Computed values

Ba2Ge2AsP3 (C2) by CAM-B3LYP (remark: doubtful: it includes the strain energy of another functional's geometry) → enthalpy of mixing ΔH_mix from the I-42d end members BaGeP2 and BaGeAs2 1.677 meV atom⁻¹